Calculated properties

Q: What does PBEsol give for CoPt12Ni3 (space group P4/mmm)?
A: The E_f is -0.07 eV atom⁻¹.

Task: estimate the LDA result for HgRu2P (space group Cmcm) (remark: doubtful: it includes the strain energy of another functional's geometry).
Answer: E_f -0.28 eV atom⁻¹

Q: What does PET-MAD-S 1.6 (machine-learned potential) give for Hf2S2TeSe (space group Imm2)?
A: The E_f is -1.54 eV atom⁻¹.

Q: What does PBEsol give for ZnLa2C2 (space group I4/mmm)?
A: The E_f is -0.01 eV atom⁻¹.

Q: What does vdW-DF-C09 give for Hf2ZrS4Te2 (space group P3m1) (remark: doubtful: it includes the strain energy of another functional's geometry)?
A: The E_f is -1.55 eV atom⁻¹.

Q: What does BEEF-vdW give for Si3C2Sn (space group P3m1)?
A: The E_f is 0.42 eV atom⁻¹.

Q: What does PBEsol give for Fr2KAlCl6 (space group Fm-3m)?
A: The E_f is -1.88 eV atom⁻¹.

Task: estimate the LDA result for methane (CH4) (space group I-43m).
Answer: E_f -0.30 eV atom⁻¹